First-principles data

1. Ca6PtO8 in Fm-3m, cubic, evaluated at temperature T = 600 K: r2SCAN frequency at 50% cumulative lattice thermal conductivity 72 cm⁻¹, frequency at 90% cumulative lattice thermal conductivity 248 cm⁻¹